Hf0.5Zr0.5O2 in the tetragonal P42/nmc structure with Zn replacing 3.12% of the cations, charge-balanced by vacancies on 1.56% of the O sites, in-plane cell vectors of the polar phase's (001) plane scaled by +2% biaxial strain, own orientation of lowest energy, one special quasi-random Zr16Hf15ZnO63 cell by LDA (remark: the same calculation in r2SCAN+rVV10 missed its lab check; the tetragonal cell is distorted, and is tetragonal only on average) → energy above the polar Pca2_1 film 35.8 meV per formula unit
m-ZrO2 (space group P21/c) with uncompensated oxygen vacancies at 3.12% of oxygen sites, in its most stable orientation for a coherent match to the (111) plane of the polar polymorph under +2% biaxial strain, Zr32O62 supercell by LDA (remark: not checked against measurements) → energy above the polar Pca2_1 film -9.8 meV per formula unit
antipolar Pbca-ZrO2 with 3.12% of the host cations replaced by zinc and 1.56% of the oxygen sites left vacant to compensate, in-plane cell vectors of the polar phase's (111) plane scaled by -2% biaxial strain, own orientation of lowest energy, one special quasi-random Zr31ZnO63 cell by r2SCAN (remark: not checked against measurements) → energy above the polar Pca2_1 film -14.0 meV per formula unit
polar orthorhombic (Pca21) ZrO2 with La on 6.25% of the cation sites and compensating vacancies on 1.56% of the O sites, clamped to the polar phase's (001) plane at +2% biaxial strain, in its own lowest orientation, one quasi-random Zr30La2O63 cell by PBEsol (remark: not checked against measurements) → energy above the polar Pca2_1 film -13.1 meV per formula unit